DFT results

1. wurtzite GaN alloyed with Be and Ge at 12.5% and 12.5% of the cation sites, respectively, fully relaxed, single Ga36Be6Ge6N48 SQS: r2SCAN+rVV10 (remark: not checked against measurements) static dielectric constant perpendicular to c at fixed strain 9.88, static relative permittivity εr along c at constant strain 11.05
2. wurtzite GaN alloyed with Be and Hf at 8.33% and 8.33% of the cation sites, respectively, fully relaxed, single Ga40Be4Hf4N48 SQS: PBEsol (remark: not checked against measurements) static dielectric constant perpendicular to c at fixed strain 10.72, static relative permittivity εr along c at constant strain 12.55
3. wurtzite Zn0.67Mg0.33O with Na on 8.33% of the cation sites and compensating vacancies on 4.17% of the O sites, fully relaxed, single Zn28Mg16Na4O46 SQS: PBEsol (remark: not checked against measurements) static dielectric constant perpendicular to c at fixed strain 8.01, static relative permittivity εr along c at constant strain 9.00
4. wurtzite GaN alloyed with Be and Si at 4.17% and 4.17% of the cation sites, respectively, fully relaxed, single Ga44Be2Si2N48 SQS: HSE06 (remark: not checked against measurements) static dielectric constant perpendicular to c at fixed strain 9.35, static relative permittivity εr along c at constant strain 10.38